beta-silicon nitride (P6$_3$/m), N-site B (BN), neutral defect at the 2c nitrogen position on the 3-fold axis, boron off-site after relaxation, 1e20 defects per cm³, direction-averaged / HSE06 (partly with r²SCAN force constants) + T-matrix and Boltzmann transport (remark: the same calculation in r2SCAN missed its lab check; this method makes the pure crystal's conductivity far too high; a defect's relative effect may be much too large) / relative lowering of the 300 K lattice thermal conductivity 35 %
ditantalum nitride (P$\bar{3}$m1), random distribution of O on the N sublattice, concentration 9% on the nitrogen sublattice, 3.0 per 100 sites overall / r²SCAN on PBEsol geometries / DOS at E$_F$ 0.40 states/(eV atom)
gas-phase reaction AlMe3(PH3) → AlMe3 + PH3 / a collision-limit estimate on CCSD(T)//PBE0-D3(BJ) (remark: not checked against measurements; at the collision or kT/h limit) / log₁₀ of the upper-bound high-pressure-limit rate coefficient in s⁻¹ at 300 °C 13.1
amorphous In-Ga-Zn oxide (In:Ga:Zn = 5:1:6), Ga atom (bonded to 5 O; 3.75 Å from the defect) at an O vacancy holding one H (charge -1; as H on metal; the missing O was bonded to 2 In and 2 Zn; nearest metals Zn at 2.0 Å, Zn at 2.1 Å, In at 2.1 Å, In at 2.3 Å and In at 3.7 Å) / r2SCAN meta-GGA (remark: such values missed their lab check; a learned potential made the glass; metals trap two of the electrons, and in HSE06 such forms are almost never as stable as charge +1; includes a lasting rearrangement of the glass; the sign means little, as η is near 1) / ⁷¹Ga quadrupolar coupling constant C_Q -15.4 MHz / quadrupolar asymmetry 0.90
molybdenum dichloride dioxide (Cc) / r²SCAN+rVV10//rev-vdW-DF2 (remark: not checked against measurements; has imaginary modes) / formation free energy at 200 °C, harmonic approximation, from elemental solid Mo plus O$_2$ and Cl$_2$ gases at 1 and 1 bar respectively -1.329 eV atom⁻¹ / formation free energy at 300 °C, harmonic approximation, from elemental solid Mo plus O$_2$ and Cl$_2$ gases at 1 and 1 bar respectively -1.265 eV atom⁻¹ / formation free energy at 400 °C, harmonic approximation, from elemental solid Mo plus O$_2$ and Cl$_2$ gases at 1 and 1 bar respectively -1.202 eV atom⁻¹
bare Cu(111), RuO4 adsorbed on a full inhibitor layer of acetylacetone (enol) (bound by Hacac → C5H7O2* + ½ H2; 2.7 per nm²), less one molecule per cell,, 1.48 nm² cell / transition-state theory on optB88-vdW//r²SCAN+rVV10 (remark: not checked against measurements; the inhibitors move aside, over an unknown barrier; with estimated vibrations) / Arrhenius activation energy of molecular desorption at 250 °C 3.11 eV / base-10 logarithm of the rate constant for desorption of the intact molecule in s⁻¹ at 150 °C -20.1 / base-10 logarithm of the rate constant for desorption of the intact molecule in s⁻¹ at 250 °C -13.0 / base-10 logarithm of the rate constant for desorption of the intact molecule in s⁻¹ at 350 °C -8.2
amorphous InGaZnO_x (In/Ga/Zn molar ratio 1/3/6), H on metal at an O vacancy holding two H (charge 0) / LAK on r²SCAN geometries (remark: such values missed their lab check, which had only other elements; a learned potential made the glass; some sites include a lasting rearrangement of the glass) / absolute ²H quadrupole coupling constant C_Q, averaged over 8 sites 0.070 MHz / ²H C_Q magnitude (min. of 8 sites) 0.045 MHz / upper end of the range of ²H C_Q magnitudes at 8 sites 0.087 MHz / standard deviation (1σ) of the magnitude of the ²H quadrupolar coupling constant C_Q over 8 sites 0.012 MHz
amorphous InGaZnO_x (In/Ga/Zn molar ratio 3/1/2), In atom (bonded to 6 O at 2.11 to 2.49 Å), non-defective cell, melt-quench realization 4 / r²SCAN with semicore states (remark: such values missed their lab check, which had only other elements; a learned potential made the glass) / ¹¹⁵In NQCC (C_Q) -196 MHz
SnCl(NH$_2$)⁺ + NH$_2$ + 2e⁻ channel in electron ionization of gas-phase SnCl(NH$_2$)$_2$ / CCSD(T)//ωB97X-D3(BJ) (remark: not checked against measurements) / 0 K thermochemical threshold energy 10.25 eV
H interstitial at the a-SiO$_2$/a-InGaZnO$_4$ interface, structural model 2, on the a-SiO$_2$ side, 0.9 Å from interface 2, bonds: 1 O at charge +1, 1 Zn at charge -1, Fermi level at the valence band maximum of a-InGaZnO$_4$, chemical potential from H$_2$ molecules / HSE06 hybrid DFT (remark: one site in one model; not checked against measurements) / E^f (q = 0) 2.25 eV / E^f (q = -1) 3.86 eV
Mo atom dissolved interstitially in amorphous Si$_4$O$_5$N$_2$, E$_F$ halfway between the valence and conduction band edges / PBEsol on r²SCAN geometries (remark: not checked against measurements; a learned potential made the glass; no lower charge was tried) / most stable charge state 0.00 e
Si$_{0.5}$Ge$_{0.5}$(100)(2×1) with one F per dimer atom, etch step (*Ge)SiF3 + *Ge-F → *Ge + *Ge + SiF4(g) (SiF4 leaving, with a neighbour's F; once the site has reacted with 2 F2), one Si at the site coordinated before the step to F at 1.56, 1.59 and 1.59 Å and Ge at 2.36 Å, 1.22 nm² simulation cell / transition-state theory on rev-vdW-DF2//r²SCAN+rVV10 (remark: r2SCAN+rVV10 missed its lab check on barriers; one random arrangement of the alloy) / decimal logarithm of the rate constant for surmounting the barrier (s⁻¹) at T = 25 °C 4.3 / decimal logarithm of the rate constant for surmounting the barrier (s⁻¹) at T = 250 °C 7.9 / decimal logarithm of the rate constant for surmounting the barrier (s⁻¹) at T = 600 °C 9.9